First-principles data

When Sr4O3F2 (C2/m, No. 12) is calculated with r2SCAN meta-GGA, the Sr–O nearest-neighbor distance is 2.45 angstrom and the Sr–F nearest-neighbor distance is 2.49 angstrom.